Computed values

When RuCl4 adsorbed on Ru(0001) precovered with 9.8 O per nm² (1.02 nm² cell) is calculated with RPBE//rev-vdW-DF2 (remark: the same calculation in rev-vdW-DF2 missed its lab check on clean surfaces), the adsorption energy (negative values indicate binding) is -0.18 eV.
We ran RPBE//rev-vdW-DF2 on (CH3)3CNH2 adsorbed on a (111) iridium surface already carrying 1.9 ethylcyclopentadienyl ligands per square nanometer (surface cell area 1.61 nm²) (remark: the same calculation in rev-vdW-DF2 missed its lab check on clean surfaces) and found that its adsorption energy (negative values indicate binding) is 0.06 eV.